Calculated properties

According to rVV10, InSnGaF6 (P3) has a bulk modulus B_0 of 22 GPa. At the GGA-PBEsol level, Cs4HgP2 (R-3m) shows a bulk modulus B_0 of 14 GPa. At the r2SCAN+D3(BJ) level, an As substitutional on S in MgCdSTe (I212121) (1 in every 8 substituted) shows a substitution energy of 2.72 eV. According to HSE, a S substitutional on Se (next to 1 Hg and 3 Zn) in HgZn3Se3Te (Pm) (16.7% S doping) has a calculated largest gap near E_F of 1.052 eV and a calculated energy separation between the highest filled and lowest empty states of 1.052 eV. According to GGA-PBEsol, a (110) thin film of SrTcO3 (film thickness ~10 Å, plane indexed on the ordered lattice) has an electron affinity of 3.19 eV. At the rev-vdW-DF2 level, neutral Ar in an interstitial position in InAlSe2 (Cc) (32 atoms per supercell) shows a calculated largest gap near E_F of 0.526 eV and a calculated energy separation between the highest filled and lowest empty states of 0.526 eV. According to GGA-PBEsol, the (110) Zr2VN2 surface (C2/m) (16.4 Å thick film) has an E_vac − E_F of 2.93 eV. According to HSE, the (10-10) La3FeAl3Si2 surface (P-62m) (18.3 Å thick film) has a calculated E_gap of 0.00 eV. According to MACE-MPA-0 (machine-learned potential), Sr2MgIr4Sn3 (P-4m2) has an elastic constant C44 of 30.38 GPa and a Poisson's ratio ν_H in the Hill approximation of 0.366. According to HSE, a (11-20) thin film of Ca2SF2 (film thickness ~10 Å, plane indexed on the ordered lattice) has a calculated E_gap of 3.96 eV. At the MACE-MPA-0 (machine-learned potential) level, La2Ru2Al (C2/c) shows a volume per atom of 22.2 Å³ per atom. According to r²SCAN, a Sc substitutional on Hf (site 2 of 2) in Hf4ZnGeC2 (P-6m2) (1 in every 16 substituted) has an electronic density of states near the Fermi level (within about 0.4 eV) of 0.396 states/eV per atom. At the rVV10 level, a sheet of ErSCl (Pmmn) (2 layers) shows an ionisation energy of 6.76 eV. At the PET-OMAD-S (machine-learned potential) level, calcium nitride hydride (Ca2NH) (Fd-3m) shows a bulk modulus B_0 of 57 GPa. According to PET-OMat-S (machine-learned potential), the (001) MoPd12 surface (Im-3) (3.7 Å thick film) has a surface energy of 1.62 J m⁻². According to GGA-PBEsol, an In substitutional on Cd (site 1 of 4) in Cd4Zn3Te7 (R3m) (1 in every 12 substituted) (remark: doubtful) has a substitution energy of 0.89 eV.